{"formula": "Ta2Nb2CN3", "sg": "P-3m1", "case": "O substituting for N (next to 6 Ta), 16.7% O", "xc": "r2SCAN+SOC", "density of states within about 0.4 eV of the Fermi level [states/eV per atom]": 0.373}
{"formula": "Si4CGe3", "sg": "Pmm2", "case": "Bi substituting for Si (site 8 of 8), 12.5% Bi", "xc": "DFT-LDA", "density of states within about 0.4 eV of the Fermi level [states/eV per atom]": 0.216}
{"formula": "trigonal Y2ZrRh3", "sg": "#164", "xc": "rVV10", "density of states within about 0.4 eV of the Fermi level [states/eV per atom]": 0.647}
{"formula": "monoclinic Rh2CuAl8", "sg": "#12", "case": "Ge_Al (13-fold site), 1 in every 24 substituted", "xc": "DFT-LDA", "density of states within about 0.4 eV of the Fermi level [states/eV per atom]": 0.279}